Computed values

HSE06@PBE gives the (010) surface plane of SiGe₂N₄ (P2₁/m, No. 11) (7.6 Å thick) an ionisation energy of 6.72 eV.
r2SCAN+D3(BJ) predicts that a free-standing 2D crystal of Bi₂Sb₄Se₄Te₅ (Cm, No. 8) (1-layer-thick film) (remark: doubtful) has an ionisation energy of 5.14 eV.
HISS gives a sheet of AgCoCl3 (Cmc21) (1 layer) (remark: not the ground state) an ionisation energy of 8.14 eV.
TM predicts that the (001) surface plane of marrite (AgPbAsS₃) (10.8 Å thick) has an ionisation energy of 5.44 eV.
r²SCAN predicts that the (001) surface plane of Lu₂ZrO₅ (Cmcm, No. 63) (5.4 Å thick) has an ionisation energy of 4.55 eV.
r2SCAN+rVV10 gives the (010) surface plane of YCuO₃ (Pbcm, No. 57) (18.2 Å thick) an ionisation energy of 5.65 eV.
LDA predicts that the (010) surface of RbKC2 (Pnma) (14.3 Å film) has an ionisation energy of 3.84 eV.
PBEsol+D3(BJ) gives a free-standing 2D crystal of SnSe₂ (R3̄m, No. 166) (5-layer-thick film) an ionisation energy of 5.87 eV.
HSE gives the (111) surface plane of Rb₂ReI₆ (Fm3̄m, No. 225) (6.5 Å thick) (remark: not the ground state) an ionisation energy of 6.19 eV.
r²SCAN predicts that the (001) surface plane of Rh₂WO₆ (P4₂/mnm, No. 136) (9.0 Å thick) has an ionisation energy of 4.31 eV.
HSE gives the (110) surface plane of RbSnCl₂I (P1̄, No. 2) (4.6 Å thick) an ionisation energy of 6.58 eV.
r2SCAN+D4 predicts that the (100) surface plane of ordered AlP₀.₄As₀.₆ (C2, No. 5) (4.4 Å thick) has an ionisation energy of 4.96 eV.
r2SCAN+D3(BJ) gives a free-standing 2D crystal of α-GaTe (2-layer-thick film) an ionisation energy of 5.17 eV. In experiments on GaTe (C2/m), the ionisation energy is 4.95 eV.
SG4 predicts that the (100) surface of gamma-TeO2 (P212121) (4.3 Å film) has an ionisation energy of 5.88 eV.
mBEEF gives a sheet of HfSe3 (P21/m) (3 layers) an ionisation energy of 5.77 eV.
LAK gives the (110) surface of PbBiO2Cl (Cmcm) (10.2 Å film) an ionisation energy of 5.49 eV.